- orthorhombic BaPdPt2O6 (Cmmm): GAM lowest Γ-point phonon frequency excluding acoustic modes (imaginary reported as negative) 82.75 cm-1